Simulation summary

| Formula | Space group | System | Method | Remark | Result |
|---|---|---|---|---|---|
| HfNb3CN2 | Imm2 | - | MACE-MPA-0 (machine-learned potential) | without LO-TO splitting | highest Γ-point phonon frequency 558 cm^-1 |
| Mn-Pb compound Mn3Pb | Pm-3m | - | MS-PBEl | not the ground state | ΔE_f 0.29 eV atom⁻¹ |
| Cd4Cl3FAt4 | I-42m | - | DD-r2SCANH | - | computed energy gap 1.65 eV |
| Mg-Zr compound Mg3Zr2 | R-3m | - | LDA | - | lowest zone-center optical phonon frequency (negative if imaginary) 57.47 cm^-1 |
| Ag3AsS4 (silver thioarsenate) | I-42m | - | PBEsol | - | Voigt–Reuss–Hill shear modulus 14.32 GPa; modulus of elasticity (Hill average) 40.01 GPa; c11 77.22 GPa; c12 58.42 GPa; c13 59.18 GPa |
| WMo3Se4Te4 | P3m1 | - | r²SCAN | - | computed E_g (direct) 0.500 eV |
| Mn-Cu compound MnCu8 | I4/mmm | on the lattice of MnPt8 | PBEsol | without LO-TO splitting | highest Γ-point phonon frequency 137 cm^-1 |
| Mg2InAl3O8 (magnesium indium aluminum oxide) | R-3m | - | r²SCAN | - | harmonic mean of the directional hole effective masses 1.759 m_e |
| MgSc2C (magnesium scandium carbide) | R-3m | - | optB86b-vdW | - | volume per atom 19.0 Å³/atom |
| Sc2TeSe | P-6m2 | +3% uniaxial strain along [0001] | r²SCAN | - | strain averaged over the two transverse directions -1.203 % |
| Nb2S5 (niobium sulfide) | C2/c | - | PET-OMat-S (machine-learned potential) | - | lowest zone-center optical phonon frequency (negative if imaginary) 45.40 cm^-1 |
| Sc-Ni-Al compound ScNi2Al | P63/mmc | - | LAK | - | ΔE_f -0.51 eV atom⁻¹ |